Calculated properties

Q: What does optB88-vdW give for Sb substituting for S in 1T-TiS2 (1 in 18) (remark: doubtful: it includes the strain energy of another functional's geometry)?
A: The substitution energy is 2.3 eV.

Task: estimate the PET-OMat-S (machine-learned potential) result for Bi substituting for Ta in Ta3Sn in Pm-3n (1 in 24).
Answer: substitution energy 1.9 eV